compound; symmetry; functional; result
Bi2CaCu2Na2; R-3m; DFT-r2SCAN; K0 36 GPa
GaLaO3; Pm-3m; DFT-PBEsol; CBM effective mass 0.56 m₀